According to ωB97X-D3(BJ), an intermediate species in the vapor-phase ligand exchange of NbI5 with BH3 producing NbHI4 and BH2I (singlet, both breaking and forming bonds present) has a niobium–iodine distance for the bond that the reaction cleaves of 2.78 angstrom, a niobium-iodine bond order from Mayer analysis for the bond that the reaction breaks of 0.79, a boron–hydrogen distance for the bond that the reaction cleaves of 1.28 angstrom, a boron-hydrogen bond order from Mayer analysis for the bond that the reaction breaks of 0.56, a r_Nb–H (bond formed during the reaction) of 1.95 angstrom and a Mayer bond order of the Nb–H bond formed in the reaction of 0.35. According to ωB97X-D3(BJ), the pre-reaction complex of the gas-phase ligand exchange NbI5 + AlCl3 → NbClI4 + AlCl2I (spin multiplicity 1) has a niobium–iodine distance for the bond that the reaction cleaves of 2.82 angstrom, a niobium-iodine bond order from Mayer analysis for the bond that the reaction breaks of 0.81, an aluminum–chlorine distance for the bond that the reaction cleaves of 2.11 angstrom, an aluminum-chlorine bond order from Mayer analysis for the bond that the reaction breaks of 1.11, a r_Nb–Cl (bond formed during the reaction) of 4.35 angstrom and a Mayer bond order of the Nb–Cl bond formed in the reaction of 0.02. According to ωB97X-D3(BJ), an intermediate of the gas-phase ligand exchange NbI5 + AlH(CH3)2 → NbHI4 + Al(CH3)2I (singlet, with both the old and the new bonds) has a niobium–iodine distance for the bond that the reaction cleaves of 2.89 angstrom, a niobium-iodine bond order from Mayer analysis for the bond that the reaction breaks of 0.72, an aluminum–hydrogen distance for the bond that the reaction cleaves of 1.73 angstrom, an aluminum-hydrogen bond order from Mayer analysis for the bond that the reaction breaks of 0.32, a r_Nb–H (bond formed during the reaction) of 1.83 angstrom and a Mayer bond order of the Nb–H bond formed in the reaction of 0.55. At the ωB97X-D3(BJ) level, the pre-reaction complex of the gas-phase protolysis NbI5 + HCOOH → Nb(HCOO)I4 + HI (spin multiplicity 1) shows a niobium–iodine distance for the bond that the reaction cleaves of 2.75 angstrom, a niobium-iodine bond order from Mayer analysis for the bond that the reaction breaks of 1.02, a hydrogen–oxygen distance for the bond that the reaction cleaves of 0.99 angstrom, a hydrogen-oxygen bond order from Mayer analysis for the bond that the reaction breaks of 0.86, a r_Nb–O (bond formed during the reaction) of 2.29 angstrom and a Mayer bond order of the Nb–O bond formed in the reaction of 0.26.